Simulation summary

We ran RPBE//rev-vdW-DF2 on CH3C(CH)CH2* → CH3C(CH)CH* + H*, Al/Cu-terminated θ-CuAl2(101) (remark: not checked against measurements; the surface itself rearranges) and found that its surface reaction energy ΔE, each adsorbate in its own cell is 0.31 eV. We ran HSE06 on r2SCAN geometries on an O atom (bonded to 2 In and 1 Ga; 3.97 Å from the defect) at an O vacancy (charge 0; the missing O was bonded to 2 In and 2 Ga; nearest metals In at 1.9 Å, Ga at 1.9 Å, Ga at 2.4 Å, In at 2.4 Å and In at 3.6 Å) in amorphous InGaZnO_x (In/Ga/Zn molar ratio 2/3/1) (remark: such values missed their lab check; a learned potential made the glass) and found that its ¹⁷O NMR quadrupolar coupling parameter C_Q is 4.06 MHz. We ran r2SCAN+rVV10 on rev-vdW-DF2 geometries on an ordered monolayer of the alkyne C8H6 (R-C≡CH → RCC* + ½ H2, R = phenyl) on bare Rh(111) (3.22 molecules per nm², 1 per cell) (remark: not checked against measurements) and found that its energy change per molecule on reaction of the gas with the uncoated surface (negative if energy is released) is -2.62 eV and its WF of the uncoated surface is 5.25 eV. We ran rev-vdW-DF2 on r2SCAN+rVV10 geometries on one H2O molecule in amorphous Y2Si2O7 (at one cell's bottleneck, centred 1.81 Å from the nearest atom of the undisturbed glass, closest contact H to O 1.35 Å) (remark: not checked against measurements; a learned potential made the glass; bonds of the glass change; for the intact gas, which may also react with the glass; the gas reacts beyond the saddle; a lower path may be missing) and found that its overall permeation barrier along the optimal minimum-energy path (MEP) through the glass, referenced to the isolated gas species is 1.81 eV and its diffusion energy barrier ΔE_diff (top of the easiest pathway through the glass, with the lowest-energy site as zero) is 2.66 eV.